Computed values

crystal	space group	case	functional	remark	result	lab value
calcium trisulfide	Aea2	-2.25% equibiaxial strain in (001), other strain components zero	vdW-DF2	-	energy relative to the unstrained cell 7.399 meV/atom; mean in-plane stress, positive in tension -2.334 GPa	-
Fe1 Ni4	Immm	-	r2SCAN	-	lattice constant a 2.477 Å; lattice constant b 3.501 Å; lattice constant c 12.43 Å; density 8.953 g/cm³; mean distance to the nearest neighbour 2.456 Å; shortest distance from Ni to its first shell of neighbours 2.451 Å	Fe0.2Ni0.8 (alloy, fcc, Fm-3m): density = 8.65 g/cm³ (298 K)
ordered In0.75Al0.25P0.5As0.5	Cmm2	-	PBEsol	without LO-TO splitting	top optical phonon 385 cm-1	-
ordered Na0.5Li0.5CdI3	Cm	-	PET-MAD-S 1.6 (machine-learned potential)	-	lowest optical phonon at the zone centre (negative if imaginary) 19.95 cm⁻¹	-
Cu3 Sn1	I4/mmm	in the unit cell of Cu3Ge	vdW-DF-cx	-	density of states within about 0.2 eV of the Fermi level 0.205 states/eV per atom; mean Fermi velocity 10.77 10⁵ m/s	-
Cd3 Li1 Pt4	I4/mmm	-	r2SCAN	-	density of states within about 0.2 eV of the Fermi level 0.296 states/eV per atom	-
ordered Si0.125Ge0.875	Pmm2	-	optB88-vdW	doubtful: it includes the strain energy of another functional's geometry	energy of formation 0.03 eV/atom	-
WMo2Cr	F-43m	-	MACE-MPA-0 (machine-learned potential)	-	energy of formation 0.06 eV/atom	-
HfMoGe	Pnma	+0.5% biaxial strain in the (010) plane	HSE06	-	volume 17.1 Å³/atom	-
C1 Nb1 Sn1 V1	P-3m1	-	r2SCAN	-	calculated band gap 0.00 eV	-
vanadium(II) sulfide	Pnma	ε_biax = -0.5% in the (001) plane	PBEsol	-	longest distance from S to its first shell of neighbours 2.470 Å; strain normal to the (001) plane 0.441 %	-
Li1 Nb1 O6 Sc2	R3	ε_biax = +4.5% in the (0001) plane	r2SCAN	-	calculated band gap 3.97 eV	-
Cd1 Se3 Zn2	Cmc21	-	r2SCAN	-	mean lattice thermal conductivity at 300 K 6.744 W/(m K); mean lattice thermal conductivity at 300 K with a single isotope of each element 6.896 W/(m K)	-
TiTaMo2	F-43m	-	TPSS	-	density of states within about 0.2 eV of the Fermi level 1.105 states/eV per atom; mean Fermi velocity 5.158 10⁵ m/s	-
Nb1 Ru3 Ta1 W1	Pm	-	SG4	-	density of states within about 0.2 eV of the Fermi level 0.479 states/eV per atom	-
As3 Bi1 In4	Amm2	-	PET-OMAD-S (machine-learned potential)	-	energy of formation -0.10 eV/atom	-